Simulation summary

Au8Ag [I4/mmm] / PET-OMat-S (machine-learned potential) (remark: without LO-TO splitting) / ω_max(Γ): 130 cm-1
Ge11C [C2] / DFT (PBEsol) (remark: without LO-TO splitting) / ω_max(Γ): 565 cm-1
Sc2Sb2Se3Te3 [Cm] / rVV10 (remark: without LO-TO splitting) / ω_max(Γ): 241 cm-1
CaIrO4 [P21/c] / DFT (PBEsol) (remark: without LO-TO splitting) / ω_max(Γ): 754 cm-1
Ta3V2C5 [C2/m] / PET-OMAD-S (machine-learned potential) (remark: without LO-TO splitting) / ω_max(Γ): 795 cm-1
ordered Cs0.5Rb0.5PbBi [Imm2] / DFT (PBEsol) (remark: without LO-TO splitting) / ω_max(Γ): 91 cm-1
Ba2MgSeO6 [Fm-3m] / SevenNet-l3i5 (machine-learned potential) (remark: without LO-TO splitting) / ω_max(Γ): 623 cm-1
HfFeB4 [Cmmm] / DFT (PBEsol) (remark: without LO-TO splitting) / ω_max(Γ): 1019 cm-1
Mn2Ni4Zn3 [C2/m] / DFT (PBEsol) (remark: without LO-TO splitting) / ω_max(Γ): 261 cm-1
Pb5CdS6 [C2/m] / MACE-MPA-0 (machine-learned potential) (remark: without LO-TO splitting) / ω_max(Γ): 233 cm-1
HgP2 [P43212] / DFT (PBEsol) (remark: without LO-TO splitting) / ω_max(Γ): 462 cm-1
ordered Sn0.5Ge0.5S0.5Se1.5 [P21/m] / MACE-MPA-0+D3(BJ) (machine-learned potential) (remark: without LO-TO splitting) / ω_max(Γ): 298 cm-1
CsRbTlBi [Imm2] / PET-OMat-S (machine-learned potential) (remark: without LO-TO splitting) / ω_max(Γ): 90 cm-1
WMo2S5Te [Cm] / rVV10 (remark: without LO-TO splitting) / ω_max(Γ): 418 cm-1
SrMn2F6 [P-31m] / PET-OMat-S (machine-learned potential) (remark: without LO-TO splitting) / ω_max(Γ): 401 cm-1
V5Ga3 [I-4m2] / PET-OMAD-S (machine-learned potential) (remark: without LO-TO splitting) / ω_max(Γ): 316 cm-1
Pb3SSeTe [P21/m] / DFT (PBEsol) (remark: without LO-TO splitting) / ω_max(Γ): 230 cm-1
Ta7Mo [I4/mmm] / SevenNet-0 (machine-learned potential) (remark: without LO-TO splitting) / ω_max(Γ): 122 cm-1
Zr4PtAg [P4/mmm] / PET-MAD-S 1.6 (machine-learned potential) (remark: without LO-TO splitting) / ω_max(Γ): 216 cm-1
Ir4Zn5 [I4/mmm] / DFT (PBEsol) (remark: without LO-TO splitting) / ω_max(Γ): 219 cm-1
Zn2SiO4 [I-42m] / BEEF-vdW (remark: without LO-TO splitting) / ω_max(Γ): 865 cm-1
ordered MgSn0.5Si0.5P2 [I-4] / DFT (PBEsol) (remark: without LO-TO splitting) / ω_max(Γ): 461 cm-1
Fe2Ni7 [P-31m] / EAM (force field) (remark: without LO-TO splitting) / ω_max(Γ): 389 cm-1
TaWMoSi6 [I4mm] / DFT (PBEsol) (remark: without LO-TO splitting) / ω_max(Γ): 428 cm-1
Ti4Ag3 [I4/mmm] / DFT (PBEsol) (remark: without LO-TO splitting) / ω_max(Γ): 301 cm-1
BaRh4Sn6 [I-42m] / DFT (PBEsol) (remark: without LO-TO splitting) / ω_max(Γ): 240 cm-1
Ti4Ru5Ge [P4/mmm] / SevenNet-l3i5 (machine-learned potential) (remark: without LO-TO splitting) / ω_max(Γ): 363 cm-1
Ti3Ir [Immm] / DFT (PBEsol) (remark: without LO-TO splitting) / ω_max(Γ): 301 cm-1
Ti2V2C3 [C2/m] / DFT (PBEsol) (remark: without LO-TO splitting) / ω_max(Γ): 734 cm-1
Ag5Cu4 [P-3m1] / DFT (PBEsol) (remark: without LO-TO splitting) / ω_max(Γ): 258 cm-1
TaTi2O6 [P-31m] / DFT (PBEsol) (remark: without LO-TO splitting) / ω_max(Γ): 760 cm-1
ZrTa5Mo6 [Immm] / EAM (force field) (remark: without LO-TO splitting) / ω_max(Γ): 236 cm-1